ZnAu3Pd [P-1] by DFT-r2SCAN -> plasma energy 6.91 eV, Fermi velocity vF (rms) 9.88 ×10⁵ m/s, bulk resistivity × electron mean free path 10.6 ×10⁻¹⁶ Ω m², smallest principal plasma frequency 6.51 eV, maximum Drude plasma frequency 7.22 eV, figure of merit ρλ along the optimal transport axis 9.67 ×10⁻¹⁶ Ω m²
ZnNiBa2N [P4/mmm] by DFT-r2SCAN -> plasma energy 2.64 eV, Fermi velocity vF (rms) 3.66 ×10⁵ m/s, bulk resistivity × electron mean free path 28.9 ×10⁻¹⁶ Ω m², smallest principal plasma frequency 2.56 eV, maximum Drude plasma frequency 2.80 eV, figure of merit ρλ along the optimal transport axis 22.3 ×10⁻¹⁶ Ω m²
CsMnC3N3 [Fm-3m] by DFT-r2SCAN -> plasma energy 1.77 eV, Fermi velocity vF (rms) 3.20 ×10⁵ m/s, bulk resistivity × electron mean free path 54.6 ×10⁻¹⁶ Ω m², charge-current spin polarization Pj -100 %
TiV2C2 [R-3m] by DFT-r2SCAN -> plasma energy 3.30 eV, Fermi velocity vF (rms) 3.96 ×10⁵ m/s, bulk resistivity × electron mean free path 19.9 ×10⁻¹⁶ Ω m², smallest principal plasma frequency 3.08 eV, maximum Drude plasma frequency 3.40 eV, figure of merit ρλ along the optimal transport axis 19.3 ×10⁻¹⁶ Ω m²
PtCu6Ga2 [C2/c] by DFT-r2SCAN -> plasma energy 5.20 eV, Fermi velocity vF (rms) 6.59 ×10⁵ m/s, bulk resistivity × electron mean free path 13.0 ×10⁻¹⁶ Ω m², smallest principal plasma frequency 4.30 eV, maximum Drude plasma frequency 6.15 eV, figure of merit ρλ along the optimal transport axis 9.83 ×10⁻¹⁶ Ω m²
RhNi2Cr [P4/mmm] by DFT-r2SCAN -> plasma energy 5.14 eV, Fermi velocity vF (rms) 3.15 ×10⁵ m/s, bulk resistivity × electron mean free path 6.90 ×10⁻¹⁶ Ω m², smallest principal plasma frequency 5.06 eV, maximum Drude plasma frequency 5.30 eV, figure of merit ρλ along the optimal transport axis 6.13 ×10⁻¹⁶ Ω m²
Fe2NiGe2 [Pmma] by DFT-r2SCAN -> plasma energy 2.45 eV, Fermi velocity vF (rms) 2.03 ×10⁵ m/s, bulk resistivity × electron mean free path 18.3 ×10⁻¹⁶ Ω m², smallest principal plasma frequency 2.22 eV, maximum Drude plasma frequency 2.56 eV, figure of merit ρλ along the optimal transport axis 15.6 ×10⁻¹⁶ Ω m²
Zn5Au5Ag2 [C2/m] by DFT-r2SCAN -> plasma energy 7.23 eV, Fermi velocity vF (rms) 11.1 ×10⁵ m/s, bulk resistivity × electron mean free path 10.8 ×10⁻¹⁶ Ω m², smallest principal plasma frequency 6.64 eV, maximum Drude plasma frequency 7.62 eV, figure of merit ρλ along the optimal transport axis 9.95 ×10⁻¹⁶ Ω m²
Ti3Rh4In [R-3m] by DFT-r2SCAN -> plasma energy 3.22 eV, Fermi velocity vF (rms) 3.01 ×10⁵ m/s, bulk resistivity × electron mean free path 15.6 ×10⁻¹⁶ Ω m², smallest principal plasma frequency 2.98 eV, maximum Drude plasma frequency 3.65 eV, figure of merit ρλ along the optimal transport axis 11.6 ×10⁻¹⁶ Ω m²
Co2Mg3Sc4 [P2/m] by DFT-r2SCAN -> plasma energy 2.32 eV, Fermi velocity vF (rms) 2.43 ×10⁵ m/s, bulk resistivity × electron mean free path 24.4 ×10⁻¹⁶ Ω m², smallest principal plasma frequency 1.79 eV, maximum Drude plasma frequency 2.93 eV, figure of merit ρλ along the optimal transport axis 17.3 ×10⁻¹⁶ Ω m²
TiInTe2 [R3m] by r2SCAN+rVV10 -> plasma energy 1.20 eV, Fermi velocity vF (rms) 3.56 ×10⁵ m/s, bulk resistivity × electron mean free path 139 ×10⁻¹⁶ Ω m², smallest principal plasma frequency 1.14 eV, maximum Drude plasma frequency 1.31 eV, figure of merit ρλ along the optimal transport axis 126 ×10⁻¹⁶ Ω m²
MgIn6Bi [C2/m] by DFT-r2SCAN -> plasma energy 4.85 eV, Fermi velocity vF (rms) 8.19 ×10⁵ m/s, bulk resistivity × electron mean free path 18.6 ×10⁻¹⁶ Ω m², smallest principal plasma frequency 3.63 eV, maximum Drude plasma frequency 5.89 eV, figure of merit ρλ along the optimal transport axis 13.5 ×10⁻¹⁶ Ω m²
CoLi4H6 [P4/mnc] by DFT-r2SCAN -> plasma energy 2.83 eV, Fermi velocity vF (rms) 6.19 ×10⁵ m/s, bulk resistivity × electron mean free path 38.1 ×10⁻¹⁶ Ω m²
Rh4Fe3V [Pmma] by DFT-r2SCAN -> plasma energy 3.01 eV, Fermi velocity vF (rms) 2.45 ×10⁵ m/s, bulk resistivity × electron mean free path 17.1 ×10⁻¹⁶ Ω m², smallest principal plasma frequency 2.71 eV, maximum Drude plasma frequency 3.25 eV, figure of merit ρλ along the optimal transport axis 16.2 ×10⁻¹⁶ Ω m²
titanium(II) selenide (TiSe) [Pnma] by DFT-r2SCAN -> plasma energy 1.47 eV, Fermi velocity vF (rms) 2.39 ×10⁵ m/s, bulk resistivity × electron mean free path 60.5 ×10⁻¹⁶ Ω m², smallest principal plasma frequency 1.26 eV, maximum Drude plasma frequency 1.61 eV, figure of merit ρλ along the optimal transport axis 52.4 ×10⁻¹⁶ Ω m²
Pd4TiZrHfAs4 [Pm] by DFT-r2SCAN -> plasma energy 1.06 eV, Fermi velocity vF (rms) 2.37 ×10⁵ m/s, bulk resistivity × electron mean free path 115 ×10⁻¹⁶ Ω m², smallest principal plasma frequency 0.84 eV, maximum Drude plasma frequency 1.22 eV, figure of merit ρλ along the optimal transport axis 91.3 ×10⁻¹⁶ Ω m²
Sr2RhIr3Si4 [P-4m2] by DFT-r2SCAN -> plasma energy 4.03 eV, Fermi velocity vF (rms) 5.13 ×10⁵ m/s, bulk resistivity × electron mean free path 16.4 ×10⁻¹⁶ Ω m², smallest principal plasma frequency 1.97 eV, maximum Drude plasma frequency 4.74 eV, figure of merit ρλ along the optimal transport axis 12.0 ×10⁻¹⁶ Ω m²
AuTm2 [Pnma] by DFT-r2SCAN -> plasma energy 2.35 eV, Fermi velocity vF (rms) 2.69 ×10⁵ m/s, bulk resistivity × electron mean free path 27.1 ×10⁻¹⁶ Ω m², smallest principal plasma frequency 2.18 eV, maximum Drude plasma frequency 2.65 eV, figure of merit ρλ along the optimal transport axis 23.3 ×10⁻¹⁶ Ω m²
Pd2YBa3O9 [P6_3/mmc] by DFT-r2SCAN -> plasma energy 0.76 eV, Fermi velocity vF (rms) 0.82 ×10⁵ m/s, bulk resistivity × electron mean free path 78.3 ×10⁻¹⁶ Ω m², smallest principal plasma frequency 0.55 eV, maximum Drude plasma frequency 1.05 eV, figure of merit ρλ along the optimal transport axis 44.4 ×10⁻¹⁶ Ω m²
InIr2B2 [Fddd] by DFT-r2SCAN -> plasma energy 3.58 eV, Fermi velocity vF (rms) 6.20 ×10⁵ m/s, bulk resistivity × electron mean free path 24.1 ×10⁻¹⁶ Ω m², smallest principal plasma frequency 3.17 eV, maximum Drude plasma frequency 4.12 eV, figure of merit ρλ along the optimal transport axis 17.2 ×10⁻¹⁶ Ω m²
Al3AgLa2 [Cm] by DFT-r2SCAN -> plasma energy 2.00 eV, Fermi velocity vF (rms) 3.31 ×10⁵ m/s, bulk resistivity × electron mean free path 45.4 ×10⁻¹⁶ Ω m², smallest principal plasma frequency 1.87 eV, maximum Drude plasma frequency 2.24 eV, figure of merit ρλ along the optimal transport axis 36.1 ×10⁻¹⁶ Ω m²
Ga2RuCo [P4/mmm] by DFT-r2SCAN -> plasma energy 4.39 eV, Fermi velocity vF (rms) 4.69 ×10⁵ m/s, bulk resistivity × electron mean free path 12.9 ×10⁻¹⁶ Ω m², smallest principal plasma frequency 3.85 eV, maximum Drude plasma frequency 4.64 eV, figure of merit ρλ along the optimal transport axis 11.3 ×10⁻¹⁶ Ω m²
HfMg2Sc2 [I4/mmm] by DFT-r2SCAN -> plasma energy 3.05 eV, Fermi velocity vF (rms) 3.39 ×10⁵ m/s, bulk resistivity × electron mean free path 19.3 ×10⁻¹⁶ Ω m², smallest principal plasma frequency 1.70 eV, maximum Drude plasma frequency 3.53 eV, figure of merit ρλ along the optimal transport axis 14.4 ×10⁻¹⁶ Ω m²
NbPtSi [P-62m] by DFT-r2SCAN -> plasma energy 2.60 eV, Fermi velocity vF (rms) 2.63 ×10⁵ m/s, bulk resistivity × electron mean free path 21.4 ×10⁻¹⁶ Ω m², smallest principal plasma frequency 2.50 eV, maximum Drude plasma frequency 2.79 eV, figure of merit ρλ along the optimal transport axis 19.4 ×10⁻¹⁶ Ω m²